First-principles data

Task: estimate the GGA-PBE result for BaSrMn2O6 (P63/mmc) (remark: not the ground state; doubtful: the cell and its end members may not have kept one structure).
Answer: E_mix (ref. SrMnO3 and BaMnO3, both P63/mmc) 21.84 meV/atom

Task: estimate the PBE+D3(BJ) result for the (0 0 1) surface of CuBa2O3 (Immm) (thickness t = 19.4 Å).
Answer: computed band gap Eg 0.00 eV

Task: estimate the GGA-PBEsol result for Sb substituting for Si (site 2 of 4) in TiSi4C5 (R3m) (1 in 16).
Answer: substitution energy E_sub 3.33 eV

Task: estimate the HSE06@PBE result for the (10-10) surface of wurtzite ZnS (thickness t = 6.6 Å).
Answer: computed band gap Eg 3.56 eV
When bulk ZnS (2H, P63mc) is measured, the band gap is 3.91 eV (2 K, gap at Gamma).

Q: What does DFT-LDA give for the (0 0 1) surface of CaC2 (I4/mmm) (thickness t = 12.7 Å)?
A: The CBM depth below vacuum is 4.65 eV.

Q: What does rVV10 give for Sn4Se7S (P3m1) (remark: doubtful: the gap is so narrow that the bands may be inverted)?
A: The harmonic mean of the directional hole effective masses is 0.580 m_e.

Q: What does HSE06@PBE give for a sheet of In2SeS (R3m) (1 layer) (remark: doubtful)?
A: The CBM depth below vacuum is 4.28 eV.

Task: estimate the DFT-LDA result for a neutral As monovacancy (VAs) (next to 3 Al and 1 Ga) in CuPt-ordered AlGaAs2 (28-atom supercell, referenced to the pure elements) (remark: doubtful: it includes the strain energy of another functional's geometry).
Answer: defect formation enthalpy ΔHf 4.34 eV

Task: estimate the GGA-PBE result for the (0 1 0) surface of ZrHfSe4 (P21/m) (thickness t = 4.0 Å).
Answer: ionization energy 5.98 eV

Task: estimate the DFT-LDA result for the (0 0 1) surface of HfCdO3 (C2/m) (thickness t = 7.1 Å).
Answer: CBM depth below vacuum 3.89 eV

Q: What does PBE0 give for thortveitite-type Mn2P2O7 (C2/m) (remark: not the ground state)?
A: The largest local spin magnetic moment μ_spin is 4.232 μB.

Q: What does PBE+D3(BJ) give for a 2D slab of HfSTe (P3m1) (2-layer)?
A: The cleavage energy Ecl is 0.45 J m⁻².

Q: What does PBE+D3(BJ) give for Si replacing Ga (SiGa) (site 3 of 3) in Ga3InSe4 (Cm) (doped with 8.33% silicon)?
A: The computed largest gap near EF is 0.408 eV and the computed gap between the highest occupied and lowest unoccupied levels is 0.000 eV.

Task: estimate the r²SCAN result for the (1 1 0) surface of fluorite-type CoSi2 (thickness t = 9.4 Å).
Answer: work function φ 4.96 eV
Experimentally, CoSi2 (Fm-3m) has a work function of 4.4 eV (approximate mid-value of reported values).

Task: estimate the r²SCAN+rVV10 result for a 2D slab of SnSSe (P63mc) (4-layer) (remark: doubtful).
Answer: ionization energy 6.66 eV

Task: estimate the MACE-MPA-0 (machine-learned potential) result for ZrHfSiGeO8 (I-4m2).
Answer: B0 201 GPa

Task: estimate the DFT-LDA result for the (11-20) surface of Cd2SSe (P3m1) (8.4 Å film).
Answer: CBM depth below vacuum 4.39 eV

Task: estimate the r²SCAN+D3(BJ) result for ThSiO4 (I41/amd).
Answer: ε(0) 12.3

Task: estimate the MACE-MPA-0 (machine-learned potential) result for the (0001) surface of alpha-quartz SiO2 (thickness t = 9.2 Å).
Answer: surface energy σ 2.20 J m⁻²
When SiO2 (quartz, P3121) is measured, the mean surface energy is 0.78 J/m² (powder).

Task: estimate the SevenNet-l3i5 (machine-learned potential) result for Ge replacing Bi (GeBi) (next to 2 La, 7 Li and 1 Y) in Bi4YLaLi6 (P2/m) (on 1 of 8 sublattice sites).
Answer: substitution energy E_sub 0.48 eV

Task: estimate the r²SCAN+rVV10 result for TiZrP2Cl2 (Pm).
Answer: computed direct gap Eg,dir 1.802 eV

Task: estimate the HSE06@PBE result for the (0 1 0) surface of Al5PAs4 (Cm) (thickness t = 8.0 Å).
Answer: computed band gap Eg 1.84 eV

Q: What does DFT-LDA give for the (1 1 0) surface of B2 AgMg (Pm-3m) (thickness t = 9.3 Å) (remark: doubtful: it includes the strain energy of another functional's geometry)?
A: The surface energy σ is 1.04 J m⁻².

Q: What does PBE+D3(BJ) give for GaBiIn2O6 (R3)?
A: The harmonic mean of the directional hole effective masses is 2.087 m_e.